Calculated properties

(2×1)-reconstructed Si(100) surface with each dimer atom capped by a single H, etch step H(g) → H (on the site's neighbour Si), with none of the surface's bonds parted (the first reaction of H• near the Si-Si back bond of (*O)(*Si)(*SiH)SiH; O inserted in one of its back bonds), 1.18 nm² cell by r2SCAN+rVV10 → change in zero-point energy from the separated reactants to the product 0.15 eV